ordered Zr₀.₅Ti₀.₅N (C2) (-4.5% biaxial strain in the (010) plane) was studied in vdW-DF2, where its mean density of states in a window of roughly ±0.4 eV centred on EF equals 0.390 states/eV per atom.
Al1 As3 In5 N3 (P3m1) (+1.5% shear strain between [0001] and [11-20]) was studied in PET-OMat-S (machine-learned potential), where its total energy per atom referenced to zero strain equals 0.251 meV atom⁻¹ and its tangential stress equals 0.304 GPa.
Within DFT-PBEsol, Cu1 Ga5 Ru4 (P4/mmm) is found to have an elastic constant C33 of 301.4 GPa, an elastic constant C44 of 94.85 GPa, a VRH Poisson's ratio of 0.316, a vL (polycrystal) of 5.551 km/s, a vt (polycrystal) of 2.882 km/s and a Debye temperature (elastic) of 405.3 K.
ordered Cd₀.₂₅Hg₀.₅Zn₀.₂₅S (C2) was studied in DFT-HSE06, where its density equals 6.056 g/cm3 and its mean nearest-neighbour distance equals 2.435 Å.
Within DFT-PBEsol, ordered Mg₀.₂₅Cd₀.₂₅Hg₀.₅Se (P-1) is found to have a volume of 25.3 Å³ per atom.
CsRhS2 (R3m) was studied in MACE-MPA-0 (machine-learned potential), where its GH equals 33.68 GPa, its Hill-averaged Young's modulus equals 86.05 GPa, its elastic constant C11 equals 122.9 GPa, its elastic constant C12 equals 41.77 GPa, its elastic constant C13 equals 35.83 GPa and its elastic constant C33 equals 109.5 GPa.
Within DFT-r2SCAN, Co1 Ni1 Si2 (Pmc2₁) (-1% biaxial strain in the (001) plane) is found to have an a of 3.086 Å, a cell parameter along the b axis of 5.717 Å, a c-axis length of 5.223 Å, a density of 6.264 g/cm3, a mean nearest-neighbour distance of 2.254 Å and a minimum first-shell distance around Si of 2.240 Å.
ordered Hf₀.₅Zr₀.₅Pd₃ (P4/mmm) was studied in DFT-PBEsol, where its volume equals 15.6 Å³ per atom.